First-principles data

VReFe4 (F-43m), -1% (001) biaxial strain by DFT-LDA -> energy relative to the unstrained cell 3.621 meV/atom, mean in-plane stress, positive in tension -5.291 GPa
1:2 ordered perovskite Ba3MgTa2O9 by HSE06+BSE -> refractive index at 589 nm with excitons 2.188
TaMnIrNi (Pmmm), same cell size and shape as VMnIrNi by r2SCAN meta-GGA -> net moment 0.68 μB per atom
beta-MoB (Cmcm), -1.6% uniaxial strain along [010] by HSE06 hybrid DFT -> calculated band gap 0.00 eV [observed: unstrained MoB (β, Cmcm): band gap 0 eV (metallic, no gap)]